Simulation summary

beta-gallia, substitutional Se impurity at the O site, oxygen site having 3 gallium neighbours, mean distance 1.91 Å, excess of spin-up over spin-down worth 0 μB at charge +2 and 1 μB at charge +1 by DFT-HSE06 (remark: a lower electronic state was found; one charge is never the lowest (negative U); such values missed their lab check) → E_rel (q = +2, from the q = +1 geometry) 2.18 eV
rutile tin(IV) oxide, substitutional Ru impurity at the Sn site, net spin moment: 3 μB for charge +1, 2 μB for charge 0 by DFT-HSE06 (remark: such values missed their lab check) → E_rel (q = +1, from the q = 0 geometry) 0.68 eV, dimensionless Huang–Rhys coupling constant S for the defect relaxing in charge state +1 from its charge 0 geometry 13, 1D effective phonon energy ħΩ, charge +1, +1/0 CCD 40 meV, E_rel (q = 0, from the q = +1 geometry) 0.69 eV, dimensionless Huang–Rhys coupling constant S for the defect relaxing in charge state 0 from its charge +1 geometry 14, 1D effective phonon energy ħΩ, charge 0, +1/0 CCD 41 meV
wurtzite AlN (space group P63mc), P on Al's site, net spin 0 μB at charge +2 and 1 μB at charge +1 by DFT-r2SCAN (remark: one charge is never the lowest (negative U); such values missed their lab check) → E_rel (q = +2, from the q = +1 geometry) 1.93 eV, dimensionless Huang–Rhys coupling constant S for the defect relaxing in charge state +2 from its charge +1 geometry 29, 1D effective phonon energy ħΩ, charge +2, +2/+1 CCD 64 meV, 1D effective phonon energy ħΩ, charge +1, +2/+1 CCD 58 meV, free-to-bound emission linewidth at 0 K (hole capture in charge state +1) 0.83 eV
zinc-blende gallium monophosphide, substitutional Ti impurity at the Ga site, net spin moment: 0 μB for charge +1, 1 μB for charge 0 by DD-r2SCAN (remark: such values missed their lab check) → E_rel (q = +1, from the q = 0 geometry) 0.14 eV, dimensionless Huang–Rhys coupling constant S for the defect relaxing in charge state +1 from its charge 0 geometry 4.8, 1D effective phonon energy ħΩ, charge +1, +1/0 CCD 28 meV, E_rel (q = 0, from the q = +1 geometry) 0.14 eV, dimensionless Huang–Rhys coupling constant S for the defect relaxing in charge state 0 from its charge +1 geometry 4.8, 1D effective phonon energy ħΩ, charge 0, +1/0 CCD 28 meV
wurtzite zinc monoxide (space group #186), substitutional Mo impurity at the Zn site, net spin moment: 1 μB for charge +3, 2 μB for charge +2 by DD-r2SCAN (remark: such values missed their lab check) → E_rel (q = +3, from the q = +2 geometry) 1.04 eV, dimensionless Huang–Rhys coupling constant S for the defect relaxing in charge state +3 from its charge +2 geometry 29, 1D effective phonon energy ħΩ, charge +3, +3/+2 CCD 32 meV, E_rel (q = +2, from the q = +3 geometry) 1.11 eV, dimensionless Huang–Rhys coupling constant S for the defect relaxing in charge state +2 from its charge +3 geometry 30, 1D effective phonon energy ħΩ, charge +2, +3/+2 CCD 33 meV
alpha-Al2O3 (space group R-3c), C on O's site next to interstitial H, net spin 0 μB at charge +1 and 1 μB at charge 0 by DD-r2SCAN (remark: a lower electronic state was found; such values missed their lab check) → E_rel (q = +1, from the q = 0 geometry) 2.01 eV, E_rel (q = 0, from the q = +1 geometry) 5.19 eV
orthorhombic Si₂N₂O (disilicon dinitride oxide) (space group #36), substitutional Cr impurity at the Si site, net spin moment: 3 μB for charge -3, 4 μB for charge -4 by DFT-r2SCAN (remark: one charge is never the lowest (negative U); the same atoms are lower as another defect; the spin is unsure; an unsure charge correction; one charge would lose its carrier to a band; such values missed their lab check) → E_rel (q = -3, from the q = -4 geometry) 0.79 eV, dimensionless Huang–Rhys coupling constant S for the defect relaxing in charge state -3 from its charge -4 geometry 16, 1D effective phonon energy ħΩ, charge -3, -3/-4 CCD 40 meV, E_rel (q = -4, from the q = -3 geometry) 0.78 eV, dimensionless Huang–Rhys coupling constant S for the defect relaxing in charge state -4 from its charge -3 geometry 15, 1D effective phonon energy ħΩ, charge -4, -3/-4 CCD 39 meV
3C-carborundum, substitutional Mg impurity at the Si site, net spin moment: 3 μB for charge +1, 2 μB for charge 0 by DFT-r2SCAN (remark: such values missed their lab check) → E_rel (q = +1, from the q = 0 geometry) 0.23 eV, dimensionless Huang–Rhys coupling constant S for the defect relaxing in charge state +1 from its charge 0 geometry 3.3, 1D effective phonon energy ħΩ, charge +1, +1/0 CCD 56 meV, E_rel (q = 0, from the q = +1 geometry) 0.19 eV, dimensionless Huang–Rhys coupling constant S for the defect relaxing in charge state 0 from its charge +1 geometry 2.5, 1D effective phonon energy ħΩ, charge 0, +1/0 CCD 62 meV
rutile germanium oxide, substitutional Mo impurity at the Ge site, net spin moment: 0 μB for charge +2, 1 μB for charge +1 by DD-r2SCAN (remark: such values missed their lab check) → E_rel (q = +2, from the q = +1 geometry) 0.91 eV, dimensionless Huang–Rhys coupling constant S for the defect relaxing in charge state +2 from its charge +1 geometry 21, 1D effective phonon energy ħΩ, charge +2, +2/+1 CCD 34 meV, E_rel (q = +1, from the q = +2 geometry) 1.14 eV, dimensionless Huang–Rhys coupling constant S for the defect relaxing in charge state +1 from its charge +2 geometry 27, 1D effective phonon energy ħΩ, charge +1, +2/+1 CCD 36 meV
hafnon (hafnium(IV) silicate), substitutional Ni impurity at the Hf site, net spin moment: 3 μB for charge +1, 2 μB for charge 0 by DFT-HSE06 (remark: such values missed their lab check) → E_rel (q = +1, from the q = 0 geometry) 0.90 eV, dimensionless Huang–Rhys coupling constant S for the defect relaxing in charge state +1 from its charge 0 geometry 18, 1D effective phonon energy ħΩ, charge +1, +1/0 CCD 40 meV, E_rel (q = 0, from the q = +1 geometry) 0.94 eV, dimensionless Huang–Rhys coupling constant S for the defect relaxing in charge state 0 from its charge +1 geometry 19, 1D effective phonon energy ħΩ, charge 0, +1/0 CCD 40 meV
diamond cubic Si (space group Fd-3m), Ge on Si's site next to interstitial N, net spin 1 μB at charge 0 and 0 μB at charge -1, in a metastable form at charge -1 by DD-r2SCAN (remark: such values missed their lab check) → E_rel (q = 0, from the q = -1 geometry) 0.23 eV, dimensionless Huang–Rhys coupling constant S for the defect relaxing in charge state 0 from its charge -1 geometry 12, 1D effective phonon energy ħΩ, charge 0, 0/-1 CCD 19 meV, E_rel (q = -1, from the q = 0 geometry) 0.14 eV, dimensionless Huang–Rhys coupling constant S for the defect relaxing in charge state -1 from its charge 0 geometry 8.7, 1D effective phonon energy ħΩ, charge -1, 0/-1 CCD 16 meV
tetragonal strontium titanium oxide (space group #140), Sr vacancy defect, net spin moment: 1 μB for charge -1, 0 μB for charge -2 by DFT-HSE06 (remark: one charge is never the lowest (negative U); depends on the cell's size; may include a distortion of the host itself; from an extrapolated curve; such values missed their lab check) → E_rel (q = -1, from the q = -2 geometry) 1.11 eV, dimensionless Huang–Rhys coupling constant S for the defect relaxing in charge state -1 from its charge -2 geometry 46
bixbyite In2O3 (space group Ia-3), Zn on In's site next to interstitial H, on the In site with 6 O neighbours at a mean 2.19 Å, net spin 1 μB at charge +1 and 0 μB at charge 0, in a metastable form at charge 0 by DFT-HSE06 (remark: from an extrapolated curve; such values missed their lab check) → E_rel (q = +1, from the q = 0 geometry) 0.73 eV, dimensionless Huang–Rhys coupling constant S for the defect relaxing in charge state +1 from its charge 0 geometry 24
anatase titanium(IV) oxide, substitutional Bi impurity at the Ti site, net spin moment: 1 μB for charge 0, 0 μB for charge -1 by HISS (remark: one charge is never the lowest (negative U); such values missed their lab check) → E_rel (q = 0, from the q = -1 geometry) 1.02 eV, dimensionless Huang–Rhys coupling constant S for the defect relaxing in charge state 0 from its charge -1 geometry 17, 1D effective phonon energy ħΩ, charge 0, 0/-1 CCD 54 meV, E_rel (q = -1, from the q = 0 geometry) 1.05 eV, dimensionless Huang–Rhys coupling constant S for the defect relaxing in charge state -1 from its charge 0 geometry 18, 1D effective phonon energy ħΩ, charge -1, 0/-1 CCD 53 meV
monoclinic HfO2 (space group P21/c), Y on Hf's site next to interstitial H, net spin 1 μB at charge -1 and 0 μB at charge -2, in a metastable form at charge -1 by HISS (remark: one charge is never the lowest (negative U); the pair isn't bound at some charges; such values missed their lab check) → E_rel (q = -1, from the q = -2 geometry) 1.89 eV, dimensionless Huang–Rhys coupling constant S for the defect relaxing in charge state -1 from its charge -2 geometry 56, 1D effective phonon energy ħΩ, charge -1, -1/-2 CCD 30 meV, E_rel (q = -2, from the q = -1 geometry) 2.17 eV, dimensionless Huang–Rhys coupling constant S for the defect relaxing in charge state -2 from its charge -1 geometry 53, 1D effective phonon energy ħΩ, charge -2, -1/-2 CCD 38 meV
zinc-blende Ge₀.₅Si₀.₅, substitutional Pd impurity at the Si site by r2SCAN with HSE06 band edges (remark: unreliable, as a larger cell changes the relaxation energy greatly) → E_rel (h⁺ capture at q = -1) 0.16 eV